First-principles data

* LaTeO3F in P-1, triclinic: PBEsol ε(0) 9.5